DFT results

According to DFT (r2SCAN), TiAuAl (space group P63/mmc) has a frequency of the highest phonon mode of 355 cm⁻¹, a mean phonon frequency of 184 cm⁻¹, a Θ_D from the first moment of the phonon DOS of 352 K, a width of the widest forbidden frequency range between phonon bands of 71 cm⁻¹, a zero-point vibrational energy (ZPVE) of 34.1 meV/atom and a constant-volume specific heat (Cv, 298 K) of 0.254 J/(g K).
According to r2SCAN+U+rVV10, triclinic MnSb2F12 (space group P-1, #2) has a frequency of the highest phonon mode of 720 cm⁻¹, a highest zone-center longitudinal optical phonon frequency of 720 cm⁻¹, a mean phonon frequency of 304 cm⁻¹, a Θ_D from the first moment of the phonon DOS of 583 K, a width of the widest forbidden frequency range between phonon bands of 133 cm⁻¹ and a zero-point vibrational energy (ZPVE) of 56.5 meV/atom.
According to DFT (r2SCAN), La3MnInS7 (space group P63) has a frequency of the highest phonon mode of 367 cm⁻¹, a highest zone-center longitudinal optical phonon frequency of 367 cm⁻¹, a mean phonon frequency of 176 cm⁻¹, a Θ_D from the first moment of the phonon DOS of 338 K, a width of the widest forbidden frequency range between phonon bands of 30 cm⁻¹ and a zero-point vibrational energy (ZPVE) of 32.8 meV/atom.
At the DFT (r2SCAN) level, cubic Sr2P7Br (space group P2_13, #198) shows a frequency of the highest phonon mode of 468 cm⁻¹, a highest zone-center longitudinal optical phonon frequency of 468 cm⁻¹, a mean phonon frequency of 225 cm⁻¹, a Θ_D from the first moment of the phonon DOS of 433 K, a width of the widest forbidden frequency range between phonon bands of 83 cm⁻¹ and a zero-point vibrational energy (ZPVE) of 41.9 meV/atom.